DFT results

compound; space group; case; functional; remark; result
ordered Ta0.5Nb0.5Ge2; C2/m; (110) surface, d_slab = 9.4 Å; r2SCAN+SOC; -; N(E) within ~0.2 eV of EF 0.509 states/eV per atom
Y2Pt2In3; C2/m; (001) surface, d_slab = 20.3 Å; PBEsol; -; N(E) within ~0.2 eV of EF 0.622 states/eV per atom
YTi2Ru3; P4/mmm; -; PBEsol; -; "N(E) within ~0.2 eV of EF 0.382 states/eV per atom; arithmetic mean of the Voigt and Reuss shear moduli 77.92 GPa; Young's modulus E in the Hill approximation 205.0 GPa; elastic constant C11 347.5 GPa; elastic constant C12 98.32 GPa; elastic constant C13 115.3 GPa"
VCo2NiSi5; Imm2; -; PBEsol; -; N(E) within ~0.2 eV of EF 0.280 states/eV per atom
Hf4VC5; I4/mmm; -; vdW-DF3-opt2; -; N(E) within ~0.2 eV of EF 0.301 states/eV per atom
YNi2Cu4; I4/mmm; (101) surface, d_slab = 3.8 Å; r²SCAN; -; N(E) within ~0.2 eV of EF 0.499 states/eV per atom
CaMg3Zn; P21/m; (010) surface, 8.5 Å film; r²SCAN; doubtful; N(E) within ~0.2 eV of EF 0.455 states/eV per atom
V8Mo4Cr; C2/m; (110) surface, d_slab = 7.6 Å; r²SCAN; -; N(E) within ~0.2 eV of EF 1.121 states/eV per atom
Bi2Pd; Fm-3m; (110) surface, 9.5 Å film; MGGAC; doubtful; N(E) within ~0.2 eV of EF 0.517 states/eV per atom
W2Co3Ni3; R32; -; WC; -; N(E) within ~0.2 eV of EF 0.745 states/eV per atom
Mg2Zr2Zn; -; (001) film, about 10 Å thick (on the ordered crystal's own axes); r²SCAN; -; N(E) within ~0.2 eV of EF 0.690 states/eV per atom
ReFeP; Pnma; (010) surface, d_slab = 7.5 Å; LDA; -; "N(E) within ~0.2 eV of EF 0.916 states/eV per atom; spin polarisation in the vicinity of the Fermi level -18.19 %; largest local magnetic moment (spin contribution) 1.529 μ_B"